According to PBEsol on r²SCAN+rVV10 geometries, an orthorhombic (Pca2_1) Hf₀.₅Zr₀.₅O₂(001) ferroelectric capacitor with Ti-terminated TiN(111) electrodes at zero bias (8 cation planes thick, ordered alloy, rock-salt TiN strained to fit the film, single domain, polarization counted from cubic fluorite, with Sn in place of all the outermost cations at its top interface, polarized away from the top interface) (remark: the same calculation in HSE06 missed its lab check; an interface reacted; the film became distorted at an interface) has an electron barrier (interface that the polarization points away from) of 2.34 eV, an electron barrier (interface that the polarization points toward) of 0.52 eV, a hole barrier (interface that the polarization points away from) of 1.68 eV and a hole barrier (interface that the polarization points toward) of 3.50 eV.
At the LDA on r²SCAN+rVV10 geometries level, a shorted capacitor of tetragonal (P4mm) BaTiO3 (001) between Pt(001) electrodes (25 cation planes thick, ending in BaO, fcc Pt strained to fit the film, abrupt single-domain model) (remark: the same calculation in HSE06 missed its lab check) shows an electron barrier (interface that the polarization points away from) of 0.42 eV, an electron barrier (interface that the polarization points toward) of 0.81 eV, a hole barrier (interface that the polarization points away from) of 1.36 eV and a hole barrier (interface that the polarization points toward) of 0.98 eV.